Computed values

| formula | symmetry | case | functional | remark | result |
|---|---|---|---|---|---|
| orthorhombic Mg2Pt5Au intermetallic | Pbam | neutral V_Au defect, 32-atom simulation cell | PBEsol | - | D(E) averaged from about 0.4 eV below to about 0.4 eV above EF 0.747 states/eV per atom |
| NaSrBO3 | P21/c | neutral Na vacancy, 48-atom cell, from the pure elements | PBEsol | - | energy of formation 3.68 eV |
| monoclinic RhSbSe4 | C2/m | two-dimensional structure, number of layers: 1 | N12 | - | valence band maximum below the vacuum level 5.28 eV |
| InSnBi | I4mm | (100) surface, 3.6 Å film | PBEsol | - | γ_surf 0.45 J m⁻² |
| tetragonal TaNbSe8 (tantalum niobium selenide) | P422 | (100) surface plane, 17.6 Å thin film | PBEsol | - | γ_surf 0.14 J m⁻² |
| monoclinic Fe3Co2Pt3Ni4 intermetallic | Pm | neutral V_Pt defect (next to 3 Co, 4 Fe, 1 Ni and 4 Pt), 24-atom supercell, elemental reference states | PBEsol | - | energy of formation 2.01 eV |
| monoclinic V8Mo4Cr intermetallic | C2/m | - | r2SCAN | - | D(E) averaged from about 0.4 eV below to about 0.4 eV above EF 1.032 states/eV per atom |
| cubic YScIrNi intermetallic | F-43m | (110) surface plane, 11.6 Å thin film | r2SCAN | - | calculated band-gap energy 0.00 eV |
| hexagonal Zr2MoB6 (zirconium molybdenum boride) | P6/mmm | (10-10) surface plane, 9.3 Å thin film | HSE06 | - | calculated band-gap energy 0.00 eV |
| HfSeTe | - | neutral V_Hf defect (next to 4 Se and 2 Te) in a sheet, 27-atom supercell, elemental reference states | HSE06 | doubtful: it includes the strain energy of another functional's geometry | energy of formation 5.48 eV |
| orthorhombic KH2N | P21212 | neutral V_N defect, 32-atom supercell, elemental reference states | HSE06 | doubtful: it includes the strain energy of another functional's geometry | energy of formation 2.82 eV |
| tetragonal LaRhSn3 intermetallic | I4mm | (100) surface plane, 4.7 Å thin film | PBEsol | - | work function Φ 4.24 eV |
| orthorhombic RbLiBr2 (rubidium lithium bromide) | Immm | - | vdW-DF3-opt2 | doubtful: it includes the strain energy of another functional's geometry | formation enthalpy -1.89 eV atom⁻¹ |
| PdPtNi3 | Pm | - | HSE06 | doubtful: it includes the strain energy of another functional's geometry | formation energy referenced to the Pm phases of Pt2Ni3 and Pd2Ni3 3.553 meV/atom |
| trigonal In5AlP5Sb | P3m1 | S_P defect (site 2 of 5), 1 in every 15 substituted | HSE06 | - | calculated E_gap (HOMO-LUMO) 0.000 eV |
| monoclinic HfAsO4F | C2/m | neutral V_As defect, 28-atom supercell, elemental reference states | SevenNet-0 (machine-learned potential) | - | energy of formation 8.72 eV |